Calculated properties

When a 2D slab of InGaSe2 (P63mc) (1 layer thick) is calculated with PBE+D3(BJ) (remark: doubtful), the VBM depth below vacuum is 6.04 eV.

We ran PBE on GeSi7(010) surface (Cmm2) (4.7 Å layer with hydrogen surface passivation) and found that its VBM depth below vacuum is 5.06 eV.

We ran HSE06 on Pb4CdSTe4(11-20) surface (R3m) (d_slab = 4.4 Å) and found that its VBM depth below vacuum is 5.28 eV.

We ran PBE on a sheet of SnSeO4 and found that its VBM depth below vacuum is 7.55 eV.

When a sheet of PbSnO2 (I-4m2) (1 layer) is calculated with r2SCAN+rVV10, the VBM depth below vacuum is 4.96 eV.

We ran r2SCAN on SrCuP(11-20) surface (P63/mmc) (d_slab = 6.2 Å) and found that its VBM depth below vacuum is 3.80 eV.

We ran LDA on a 2D slab of SrCa3Cd4Br16 and found that its VBM depth below vacuum is 7.63 eV.

We ran PBEsol on In2PSb(11-20) surface (R3m) (d_slab = 8.9 Å) and found that its VBM depth below vacuum is 4.89 eV.

We ran PBE+D3(BJ) on zinc-blende aluminum phosphide(110) surface (d_slab = 13.6 Å) and found that its VBM depth below vacuum is 5.72 eV.

When the (100) surface of HfO2 (Pca21) (10.5 Å film) is calculated with PBEsol, the VBM depth below vacuum is 7.16 eV.

We ran PBE+D3(BJ) on AgInGe2O6(11-20) surface (R-3) (d_slab = 10.4 Å) and found that its VBM depth below vacuum is 6.86 eV.

When a (001) surface slab of tin dioxide (SnO2) (around 8 angstroms thick, outermost tin swapped out for germanium) is calculated with PBE+D3(BJ), the VBM depth below vacuum is 7.37 eV.

We ran HSE06@PBE on LuInO3(10-11) surface (R-3) (d_slab = 9.2 Å) and found that its VBM depth below vacuum is 6.39 eV.

We ran PBEsol on MgLiBi(110) surface (F-43m) (d_slab = 9.2 Å) (remark: doubtful: the cells may differ in a second way, such as a distortion that only some of them made, so their differences needn't come from the stated change) and found that its VBM depth below vacuum is 4.12 eV.

When InAlN2(11-20) surface (P3m1) (d_slab = 9.9 Å) is calculated with PBE, the VBM depth below vacuum is 5.29 eV.

When Al4P3As(11-20) surface (R3m) (d_slab = 3.9 Å) is calculated with PBE, the VBM depth below vacuum is 5.93 eV.

When the (001) facet of ytterbium telluride (YbTe) (Fm-3m) (d_slab = 12.5 Å) is calculated with HSE03 (remark: 4f levels left out), the VBM depth below vacuum is 5.12 eV.

We ran LAK on a 2D slab of Pb3Bi2Sb4Te12 and found that its VBM depth below vacuum is 5.20 eV.

We ran LDA on a 2D slab of Sn2SSe (Pmc21) (1 layer thick) and found that its VBM depth below vacuum is 4.69 eV.

When CdZnSeTe(11-20) surface (P3m1) (d_slab = 8.6 Å) is calculated with HSE06@PBE, the VBM depth below vacuum is 6.07 eV.

We ran r2SCAN on a (001) film of CuAsS (about 11 Å thick, with Li for the outermost As) and found that its VBM depth below vacuum is 4.47 eV.

When a sheet of GaTe (R3m) (2 layers) is calculated with r2SCAN+rVV10 (remark: doubtful), the VBM depth below vacuum is 5.11 eV. Experiment gives GaTe (C2/m) an ionisation energy of 4.95 eV.

We ran PBE on GeSiN2O(010) surface (Cc) (d_slab = 11.4 Å) and found that its VBM depth below vacuum is 6.60 eV.

We ran PBE on GeSnSTe(11-20) surface (R3m) (d_slab = 6.3 Å) and found that its VBM depth below vacuum is 4.75 eV.